rev-vdW-DF2 gives an ordered monolayer of the thiol C12H10S (R-SH → RS* + H*, R = biphenyl-4-yl, H* on a surface anion) on clean rutile SnO₂(110) (Γ = 4.66 molecules nm⁻², 2/cell) (remark: this kind of calculation missed its lab check; sensitive to the slab's thickness) a coating thickness t (highest atom of the surface before coating to highest atom of the monolayer, H ignored) of 9.3 Å.
HSE06//r2SCAN+rVV10 predicts that hydroxylated monoclinic ZrO₂(001) with 7.5×10¹⁴ bridging OH/cm², after adsorbing 7.5×10¹⁴ HF/cm² (cell area 1.07 nm²) (remark: a rebuilt layer, which a real surface needn't reach) has a highest occupied energy level in the top half of the slab with respect to vacuum of -7.69 eV and a lowest unoccupied state in the upper half of the slab, referenced to the vacuum level of -2.24 eV.
r2SCAN + T-matrix and Boltzmann transport gives C on the Al site (C_Al) in alpha-Al₂O₃ in R3̄c (net charge -1 per defect, number density 1 x 10^20/cm^3, scattering by free charge carriers excluded) (remark: this method missed its lab check on dopants that give free carriers; the defect's scattering is probably a little low) a κL (⊥ c, 300 K) of 29.8 W/m-K and a lattice thermal conductivity along the c axis at 300 K of 30.7 W/m-K.
r2SCAN meta-GGA gives a free-standing 0.71 nm thick (111) film of Ag in Fm3̄m (3 atomic layers thick, top surface covered by an ordered oxygen overlayer at 6.9 atoms nm⁻², T = 300 K, current ∥ [101̄]) (remark: not checked against measurements; magnetic here, unlike the bulk, perhaps spuriously) a ballistic conductance per unit width at E − EF = -0.2 eV of 4.33 G₀/nm, a ballistic conductance per unit width at E − EF = -0.1 eV of 4.65 G₀/nm, a ballistic conductance per unit width at E − EF = +0.1 eV of 4.62 G₀/nm and a ballistic conductance per unit width at E − EF = +0.2 eV of 5.01 G₀/nm.
PBEsol on r2SCAN geometries gives Ge on the Rh site (Ge_Rh) in RhSi in Pnma (chemical potentials bounded by the elemental phases or spontaneous vacancy formation, competing compounds not considered) (remark: not checked against measurements) a heat of solution of bulk germanium at the Rh-rich limit of 3.04 eV and a heat of solution of bulk germanium at the Si-rich limit of 1.27 eV.
ωB97X-D3(BJ) gives gaseous CoCp(thf)⁻ (quartet, in loosely held pieces, anion of: (cyclopentadienyl)(tetrahydrofuran)cobalt) (remark: the ion is at best metastable) a Hirshfeld atomic charge of Co of -0.31 e and a spin population (Hirshfeld) of the cobalt atom of 2.75.
r2SCAN meta-GGA predicts that a Ga atom (bonded to 4 O; 3.09 Å from the defect) at an O vacancy (charge 0; the missing O was bonded to 1 Ga and 2 Zn; nearest metals Zn at 1.4 Å, Ga at 1.7 Å, Zn at 1.9 Å, Ga at 3.1 Å and Ga at 3.4 Å) in amorphous ternary oxide containing gallium and zinc in a mole ratio of 1 to 1 (remark: such values missed their lab check; a learned potential made the glass) has a ⁷¹Ga quadrupole coupling C_Q (eQV_zz/h) of 11.0 MHz and a ηQ of 0.58.
a collision-limit estimate on ωB97M-V//PBE0-D3(BJ) predicts that the gas-phase reaction HfCl3(OPh) → HfCl3 + OPh (remark: not checked against measurements) has a log10 of the upper limit to the high-pressure-limit rate constant (s⁻¹) at 200 °C of -29.2, a log10 of the upper limit to the high-pressure-limit rate constant (s⁻¹) at 300 °C of -20.8 and a log10 of the upper limit to the high-pressure-limit rate constant (s⁻¹) at 400 °C of -14.9.
HSE06 on r2SCAN geometries predicts that a Ga atom (bonded to 4 O at 1.82 to 1.86 Å) in amorphous mixed oxide of indium, gallium and zinc in the atomic proportions 1:2:1 (quenched sample no. 8, free of defects) (remark: such values missed their lab check; a learned potential made the glass) has a ⁷¹Ga quadrupole coupling C_Q (eQV_zz/h) of 9.7 MHz.
r2SCAN+rVV10 predicts that the band of the scissor of NH2 bonded to Si (4 modes per cell) at the reacting site before the step N-H* + HfCl4 → N-HfCl3* + HCl on a-Si₃N₄ with NH₂ and NH surface densities of 4.3 and 4.3 nm⁻² (simulation cell of 1.2 nm²) (remark: such values missed their lab check in r2SCAN+rVV10; one small patch, and a learned potential made the glass) has a lowest harmonic frequency in the band of 1529 cm^-1, a ν̃_harm of the band's highest-wavenumber component of 1594 cm^-1, a harmonic wavenumber for polarization perpendicular to the surface of 1566 cm^-1 and an ω_harm (E ∥ surface) of 1539 cm^-1.
HSE06 hybrid DFT gives a pair made of Be on the Si site and Cl on the C site (Be_Si–Cl_C) in 4H-SiC (C at the h site, Si at the k site, total moment 0 μB for q = +1 and 1 μB for q = 0, metastable geometry for q = +1) (remark: depends on the cell's size) a configuration-coordinate difference ΔQ between the q = +1 and q = 0 equilibrium geometries of 1.46 amu^½ Å and a maximum atomic displacement between charge states +1 and 0 of 0.25 Å.
r2SCAN meta-GGA predicts that Te-substituted AlN (P63mc, N-site dopant fraction 6.25%, dopant concentration 3.0×10²¹ cm⁻³) (non-SOC calculation, ordered array of neutral impurities, host at its undoped r2SCAN lattice constants) (remark: not checked against measurements; the structure may be peculiar to so small a cell) has a theoretical center energy of the second-lowest majority-spin in-gap band relative to Ev of 0.80 eV, a theoretical second-lowest majority-spin in-gap impurity band bottom above the VBM of 0.13 eV, a theoretical E_top − E_VBM of the second-lowest majority-spin impurity band in the gap of 1.33 eV, a filling of the second-lowest majority-spin impurity band in the gap of 100 %, a fraction of the second-lowest majority-spin impurity band in the gap localized on Te of 47 % and a 2nd-lowest majority-spin in-gap IB weight on Te's neighbors of 11 %.